Within rigid-ion Morse (force field), monoclinic Zn₄SiGeO₈ (C2/m) is found to have a lowest optical phonon at the zone centre (negative if imaginary) of 75.81 cm⁻¹.
orthorhombic CoPtCuAl₃ (Cmmm) was studied in PET-OMat-S (machine-learned potential), where its lowest optical phonon at the zone centre (negative if imaginary) equals 50.82 cm⁻¹.
Within PET-MAD-S 1.6 (machine-learned potential), tetragonal Rb₂I₃BrF₂ (I4mm) is found to have a lowest optical phonon at the zone centre (negative if imaginary) of 38.55 cm⁻¹.
Within MACE-MPA-0 (machine-learned potential), cubic VAu₃ (Pm3̄m) is found to have a lowest optical phonon at the zone centre (negative if imaginary) of 64.76 cm⁻¹.
monoclinic Na₄Y₂ScInS₈ (C2/m) was studied in MACE-MPA-0 (machine-learned potential), where its lowest optical phonon at the zone centre (negative if imaginary) equals 65.57 cm⁻¹.
Within MACE-MPA-0 (machine-learned potential), orthorhombic Ta₁₁Mn (Cmmm) is found to have a lowest optical phonon at the zone centre (negative if imaginary) of 78.88 cm⁻¹.
tetragonal WCu₄ (I4/m) was studied in PET-OMat-S (machine-learned potential), where its lowest optical phonon at the zone centre (negative if imaginary) equals 128.8 cm⁻¹.
Within MACE-MPA-0 (machine-learned potential), monoclinic BaHg₄Sb₂ (C2/m) is found to have a lowest optical phonon at the zone centre (negative if imaginary) of 12.32 cm⁻¹.
tetragonal Sc₂MnAuC (P4/mmm) was studied in DFT (r2SCAN) (remark: not the ground state; doubtful), where its lowest optical phonon at the zone centre (negative if imaginary) equals 74.36 cm⁻¹.
monoclinic XeC₂O₄F₂ (C2/m) was studied in rVV10, where its lowest optical phonon at the zone centre (negative if imaginary) equals 59.64 cm⁻¹.
monoclinic Ni₃AuIn₅Sn₃ (Cm) was studied in SevenNet-0 (machine-learned potential), where its lowest optical phonon at the zone centre (negative if imaginary) equals 47.38 cm⁻¹.
SrPt2P2 (I4/mmm) was studied in DFT (PBEsol), where its lowest optical phonon at the zone centre (negative if imaginary) equals -33.57 cm⁻¹.